Calculated properties

Formula & Symmetry & Functional & Modulus of rigidity (G) [GPa] & E-modulus [GPa] \\
\hline
YPt$_{3}$Ge & #99 & r²SCAN+rVV10 & 56 & 147 \\
Ca$_{2}$AuSi$_{3}$ & #69 & DFT-r2SCAN & 55 & 132 \\
Mn$_{5}$FeCo$_{6}$ & #65 & DFT-r2SCAN & 115 & 291 \\
Ga$_{4}$Al$_{2}$O$_{9}$ & #12 & r²SCAN+rVV10 & 90 & 234 \\
Ti$_{3}$Se$_{4}$ & #176 & DFT-PBEsol & 48 & 116 \\
Pd$_{2}$AgBi & #51 & r²SCAN+rVV10 & 27 & 75 \\
Ti2SnO6 & P-31m & r²SCAN+U+rVV10 & 121 & 308 \\
Mg$_{2}$Pd$_{5}$Sb & #55 & DFT-r2SCAN & 36 & 100 \\
BaPdS$_{2}$ & #63 & DFT-r2SCAN & 19 & 50 \\
K$_{2}$ZrTe$_{3}$ & #11 & DFT-r2SCAN & 15 & 38 \\
ordered MgTe$_{0.75}$Se$_{0.25}$ & #215 & r²SCAN+rVV10 & 14 & 38 \\
Ag$_{16}$Cu$_{8}$OsO$_{4}$(PO$_{4}$)$_{7}$ & #1 & DFT-r2SCAN & 20 & 55 \\
Ti$_{5}$NbC$_{5}$ & #12 & DFT-r2SCAN & 167 & 406 \\
CaMg$_{4}$Sn$_{2}$ & #166 & DFT-r2SCAN & 23 & 59 \\
Sc$_{5}$Mo$_{2}$ & #12 & DFT-r2SCAN & 18 & 50 \\
Zr$_{10}$In$_{3}$Sb$_{3}$ & #189 & DFT-r2SCAN & 55 & 141 \\
Zn$_{8}$RhTi$_{7}$N$_{16}$ & #1 & DFT-r2SCAN & 53 & 145 \\
Sr$_{3}$MgSn$_{3}$ & #59 & DFT-r2SCAN & 24 & 59 \\
Ba$_{7}$Sr$_{8}$NbO$_{16}$ & #166 & DFT-r2SCAN & 46 & 117 \\
AgBi$_{2}$S$_{3}$Cl & #11 & r²SCAN+rVV10 & 21 & 55 \\
Hf$_{6}$CN$_{2}$ & #162 & DFT-PBEsol & 58 & 157 \\
YCl$_{2}$ & #160 & r²SCAN+D4 & 14 & 35 \\
NdAsO4 & I41/a & DFT-r2SCAN & 64 & 169 \\
La$_{2}$MnSb$_{4}$ & #115 & r²SCAN+rVV10 & 30 & 77 \\